[DFT-HSE06] As₂Ga₂Sr(001) surface (No. 10), top layer Ga, then As and Sr, from the bulk band edges: IP = 3.51 eV
[DFT-HSE06] rorisite (CaClF) (P4/nmm), (103) surface, ending in CaCl over F, from the bulk band edges: IP = 8.01 eV
[DFT-HSE06] CdGa4Sb4S (R3m), (01-120) surface, ending in Ga4Sb4 over CdS, from the bulk band edges: IP = 4.82 eV
[DFT-r2SCAN] ordered Mg₀.₅Cd₀.₅O(01-12) surface (No. 166), top layer O, then MgCd, from the bulk band edges: IP = 7.77 eV
[DFT-HSE06] β-RbMnCl₃·2H₂O(001) surface, top layer H, then Cl, from the bulk band edges: IP = 6.16 eV
[r2SCAN+rVV10] F₂Ge(120) surface (No. 62), top layer F, then Ge, from the bulk band edges: IP = 7.32 eV
[DFT-HSE06] AgF₅Ni(100) surface (No. 15), top layer F, then F and AgNiF, from the bulk band edges: IP = 9.01 eV
[r2SCAN+rVV10] GeTe(101) surface (No. 62), top layer Ge, then Ge, from the bulk band edges: IP = 4.56 eV